Simulation summary

compound & system & functional & lowest zone-centre optic mode frequency (negative when imaginary) [cm^-1] \\
\hline
As1 Ga1 & +1.6% uniaxial strain parallel to [110] & LDA & 266.7 \\